{"formula": "cubic Ce3GaC", "sg": "#221", "case": "(111) surface plane", "xc": "DFT (r2SCAN)", "work function [eV]": 3.23}
{"formula": "Li2ZnSiS4", "sg": "Pc", "xc": "r2SCAN+rVV10", "magnetic moment [μB per atom]": 0.00}
{"formula": "orthorhombic BaSiN2", "sg": "#64", "xc": "DFT (r2SCAN)", "D_calc [g/cc]": 5.27, "E_hull (compound itself excluded from the hull) [meV per atom]": -132, "energy of cohesion [eV atom⁻¹]": 5.43}
{"formula": "rhombohedral TlCu3Te3", "sg": "#148", "xc": "DFT (r2SCAN)", "magnetic moment [μB per atom]": 0.00}